1. Ge2CO2 in I-4m2: PBE+D3(BJ) lattice parameter a 3.131 Å, unit-cell parameter c 12.41 Å, crystal density 5.168 g/cm³, average nearest-neighbor distance ⟨dNN⟩ 1.846 Å